Calculated properties

a-InGaZnO4, In atom (neighbours O at 2.09, 2.10, 2.12, 2.13 and 2.22 Å; nearest metal Zn at 2.91 Å; 5.07 Å from the defect) at an O vacancy holding one H (charge 0; as H on metal; the missing O was bonded to 1 Ga and 2 Zn; nearest metals Ga at 1.9 Å, Zn at 1.9 Å, Zn at 2.2 Å, Zn at 3.4 Å and Ga at 3.8 Å) by DFT (r2SCAN) (remark: not checked against measurements; a learned potential made the glass; it may ionize in a larger cell; this method's Ga and In couplings were 30 to 70% too small in two measured radicals; the isotropic part lacks core polarization; this form is never the stable one in HSE06) -> isotropic ¹¹⁵In HFCC 240 MHz, ¹¹⁵In HFCC (smallest-magnitude principal component) 237 MHz, principal value of A(¹¹⁵In) with the second-largest magnitude 237 MHz, largest-magnitude principal value of the ¹¹⁵In hyperfine tensor 247 MHz
In-Zn-O in the amorphous phase (In:Zn at. ratio 5:1), In atom (neighbours O at 2.06, 2.09, 2.13, 2.15 and 2.42 Å; nearest metal In at 3.15 Å; 2.48 Å from the defect) at an O vacancy with one H 3.6 Å away (charge 0; as H on metal; the missing O was bonded to 4 In; the metals nearest to the vacant site are In at 2.0 Å, In at 2.2 Å, In at 2.4 Å, In at 2.5 Å and In at 3.5 Å) by HSE06 on r2SCAN geometries (remark: not checked against measurements; a learned potential made the glass; it may ionize in a larger cell; this method's Ga and In couplings were 30 to 70% too small in two measured radicals; the isotropic part lacks core polarization; this form is never the stable one in HSE06) -> isotropic ¹¹⁵In HFCC 207 MHz, ¹¹⁵In HFCC (smallest-magnitude principal component) 204 MHz, principal value of A(¹¹⁵In) with the second-largest magnitude 205 MHz, largest-magnitude principal value of the ¹¹⁵In hyperfine tensor 211 MHz
amorphous oxide with a metal composition of In:Ga:Zn = 1:1:2, In atom (neighbours O at 2.09, 2.09, 2.28 and 2.34 Å; nearest metal Zn at 3.00 Å; 1.6 Å from the defect) with the most spin in its sphere at an O vacancy with one H 4.7 Å away (charge 0; as H on metal; the missing O was bonded to 1 In and 2 Zn; the metals nearest to the vacant site are In at 1.6 Å, Zn at 2.2 Å, Zn at 2.4 Å, Zn at 3.1 Å and Ga at 3.4 Å) by LAK on r2SCAN geometries (remark: not checked against measurements; a learned potential made the glass; it may ionize in a larger cell; the isotropic part lacks core polarization; this form is never the stable one in HSE06) -> isotropic ¹¹⁵In HFCC 3378 MHz, ¹¹⁵In HFCC (smallest-magnitude principal component) 3297 MHz, principal value of A(¹¹⁵In) with the second-largest magnitude 3304 MHz, largest-magnitude principal value of the ¹¹⁵In hyperfine tensor 3533 MHz